DFT results

With r²SCAN with HSE06 band edges, we obtain for a Ge vacancy in Ag₂BeGeS₄ [I4̄, #82] (remark: further charges may be stable) a (+2/0) level relative to the valence band maximum of 0.83 eV, a (+2/0) level's depth below the conduction band minimum of 1.83 eV, a (0/-1) level relative to the valence band maximum of 1.52 eV, a (0/-1) level's depth below the conduction band minimum of 1.13 eV, a (-1/-2) level relative to the valence band maximum of 1.62 eV and a (-1/-2) level's depth below the conduction band minimum of 1.04 eV. With DD-RSH-CAM, we obtain for Li substituting for Mg in Mg₆SeS₅ [C2/m, #12] (4i site at (0.26, 0, 0.75)) (remark: further charges may be stable) a (+1/-1) level relative to the valence band maximum of 0.49 eV and a (+1/-1) level's depth below the conduction band minimum of 3.64 eV. Calculations on a native Si interstitial in forsterite (Mg₂SiO₄) [Pnma, #62] with r²SCAN with HSE06 band edges (remark: further charges may be stable) yield a (+1/0) level relative to the valence band maximum of 5.00 eV and a (+1/0) level's depth below the conduction band minimum of 1.70 eV. With DD-RSH-CAM, we obtain for interstitial H in tetragonal YOF [P4/nmm] a (+1/-1) level relative to the valence band maximum of 4.88 eV and a (+1/-1) level's depth below the conduction band minimum of 3.52 eV. With r²SCAN with HSE06 band edges, we obtain for Cl substituting for O in Mg₃ZnO₄ (magnesium zinc oxide) [Pm3̄m, #221] (Wyckoff 3d, x = 0.5, y = 0, z = 0) a (+1/0) level relative to the valence band maximum of 4.17 eV and a (+1/0) level's depth below the conduction band minimum of 0.03 eV. With r²SCAN with HSE06 band edges, we obtain for a Na interstitial defect in ZrO₂ (zirconium oxide) [P4₂/nmc, #137] (remark: further charges may be stable) a (+1/0) level relative to the valence band maximum of 5.24 eV and a (+1/0) level's depth below the conduction band minimum of 0.46 eV. Calculations on F substituting for O in SrGa₂As₂O₇ [R32, #155] (3b position, fractional coordinates 0, 0, 0.5) with r²SCAN with HSE06 band edges (remark: The perfect crystal gains by a distortion that a defect or a carrier set off in another calculation, so it is probably unstable at 0 K, and these numbers are for the undistorted form) yield a (+1/-1) level relative to the valence band maximum of 3.23 eV and a (+1/-1) level's depth below the conduction band minimum of 2.15 eV. Calculations on an Ag vacancy in Ag₂CdSiTe₂Se₂ [C2, #5] with HSE yield a (0/-1) level relative to the valence band maximum of 0.07 eV and a (0/-1) level's depth below the conduction band minimum of 1.26 eV.